Calculated properties

PBEsol+D3(BJ) gives Cd2Zn4S3Te3 (space group Cm) (remark: doubtful: it includes the strain energy of another functional's geometry) a ΔE_f of -0.47 eV atom⁻¹.
LDA predicts that a neutral W-on-Mo antisite in MoWS4 (space group P-6m2) (under +1.6% of biaxial strain in the (0001) plane, 24-atom cell, from the pure elements) (remark: doubtful: it includes the strain energy of another functional's geometry) has a formation energy E_f of 0.24 eV.